Within r2SCAN+rVV10, a freestanding Hf₀.₅Zr₀.₅O₂ membrane with (112) faces and 8 cation layers, derived from the tetragonal P42/nmc polymorph (indexed on a 3.6 × 3.6 × 5.2 Å cell, Hf and Zr in alternate planes, with 4 H2O taken up on each face per 37 Å² cell) (remark: not checked against measurements; it may have no barrier to the lower form; only metastable) is found to have an effective coordination number (ECoN) of cation layer 1, counted from the surface (average of the two surfaces) of 7.1, an effective coordination number (ECoN) of cation layer 2, counted from the surface (average of the two surfaces) of 5.8, an effective coordination number (ECoN) of cation layer 3, counted from the surface (average of the two surfaces) of 6.5 and an effective coordination number (ECoN) of cation layer 4, counted from the surface (average of the two surfaces) of 6.5. Within r2SCAN+rVV10, a free-standing (111) film of 5 cation layers cut from polar orthorhombic (Pca21) HfO2 (polar axis c, with 4 H2O taken up on each face per 45 Å² cell) (remark: not checked against measurements) is found to have an ECN of cation layer 1 from the P+ surface of 6.4, an ECN of cation layer 2 from the P+ surface of 6.6, an ECN of cation layer 3 from the P+ surface of 6.6, an ECN of cation layer 4 from the P+ surface of 6.6 and an ECN of cation layer 5 from the P+ surface of 6.6.